non-crystalline InGaZnO4 formed by cooling at 270 kelvin per picosecond, O atom (bonded to 1 In and 2 Ga; 2.94 Å from the defect) at an O vacancy holding one H (charge -1; as H on metal; the missing O was bonded to 2 In, 1 Ga and 1 Zn; nearest metals Zn at 1.8 Å, In at 1.8 Å, Ga at 1.9 Å, In at 2.7 Å and Ga at 3.3 Å)
functional: r2SCAN
remark: not checked against measurements; a learned potential made the glass; it may ionize in a larger cell; metals trap two of the electrons, and in HSE06 such forms are almost never as stable as charge +1; includes a lasting rearrangement of the glass; without the cell's charged background, about 0.2 eV higher per unit of positive charge; with the core hole its sign may differ
ΔEB(O 1s, initial state) with respect to the pristine-film O average: 0.49 eV
defect-induced initial-state shift in the O 1s binding energy of the same atom: -0.06 eV